DFT results

When Hg2ZnSeTe2 (space group P3m1) is calculated with AM05, the reflectivity at 589 nm is 37.40 %, the refractive index at a wavelength of 589 nm is 3.375, the extinction coefficient k at 589 nm is 1.557, the refractive index at a wavelength of 193 nm is 1.542 and the extinction coefficient k at 193 nm is 2.070. We ran GGA-PBEsol on Mo2N (space group I41/amd) (+1.6% uniaxial strain along [110]) and found that its reflectivity at 589 nm is 58.54 %, its refractive index at a wavelength of 589 nm is 4.428, its extinction coefficient k at 589 nm is 3.641, its refractive index at a wavelength of 193 nm is 1.408 and its extinction coefficient k at 193 nm is 2.542. We ran r²SCAN+D3(BJ) on Ni5AlSe2 (space group I4/mmm) (ε_biax = +1.5% in the (001) plane) and found that its reflectivity at 589 nm is 56.97 %, its refractive index at a wavelength of 589 nm is 2.766, its extinction coefficient k at 589 nm is 3.395, its refractive index at a wavelength of 193 nm is 1.696 and its extinction coefficient k at 193 nm is 1.532. We ran revTPSS on Pb2HfNbSe6 (space group P4/mmm) and found that its reflectivity at 589 nm is 46.64 %, its refractive index at a wavelength of 589 nm is 2.981, its extinction coefficient k at 589 nm is 2.549, its refractive index at a wavelength of 193 nm is 1.359 and its extinction coefficient k at 193 nm is 1.474.